First-principles data

[HSE] IrPt3Sb8 (space group R-3) (remark: doubtful: it includes the strain energy of another functional's geometry): formation energy = -0.58 eV per atom
[r²SCAN] Al1 La3 O1 (space group Cmcm), (100) slab, film thickness 5.7 Å: work function = 2.36 eV
[SevenNet-0 (machine-learned potential)] Ag1 La1 O8 Se2 (space group P-3m1): mean atomic volume = 17.3 Å3/atom
[HSE06+D3] As1 Cl1 Se1 (space group C2/m), two-dimensional crystal, 2 layers thick: ionization energy = 6.42 eV
[WC] Mo2 Ta1 W5 (space group Pbam): density of states N(E) averaged over approximately EF ± 0.4 eV = 0.464 states/eV per atom
[r²SCAN] Al1 Mn1 S4 Sc1 (space group Imma): max. atomic spin moment ms = 4.442 μ_B
[PBEsol+SOC] langasite-type Ba3Ga3Si2NbO14, H_O defect (site 1 of 3), 7.14% H doping (remark: doubtful): total spin moment ms of the cell = 0.040 μ_B, max. atomic spin moment ms = 0.037 μ_B
[r²SCAN] Ca2 Sr1 Te3 (space group P-3m1), Sb_Te defect (next to 3 Ca and 3 Sr), sublattice concentration 1/12: lattice parameter along the a axis = 4.572 Å, unit-cell parameter c = 11.34 Å, average distance from the dopant site to its 6 nearest neighbors = 3.275 Å, relative variation of the volume per atom = 0.175 %